First-principles data

According to r²SCAN+U, CaCdMn11Al7Si11O44(AsO4) (space group #1) has a volume per atom of 10.1 Å³ per atom.

At the r2SCAN level, VIr2N (space group #160) shows a volume per atom of 11.5 Å³ per atom.

According to HSE06, V4S5 (space group #12) has a calculated band gap of 0.91 eV.

According to r²SCAN+rVV10, CsGaS2-mC16 (space group #15) has a bulk modulus B_0 of 19 GPa.

According to HSE06, GeSi11C12 (space group #6) has a calculated E_gap with SO coupling of 3.09 eV.

According to HSE06, Ca2CdO3 (space group #70) has a calculated band gap of 3.98 eV.

According to r²SCAN+rVV10, the (0 0 1) face of Rb2K2OCl2 (space group #139) has an ionization potential (IP) of 2.08 eV.

At the r2SCAN level, the (1 1 2) face of Li2Pt2Ga3Si (space group #115) shows a specific surface energy of 0.74 J m⁻².